Computed values

compound & space group & case & method & remark & surface energy σ [J m-2] \\
\hline
intermetallic Hf$_{2}$CuGa$_{2}$(1 0 0) & P4/mbm & 9.5 Å thick layer & DFT-LDA & doubtful: it includes the strain energy of another functional's geometry & 2.3 \\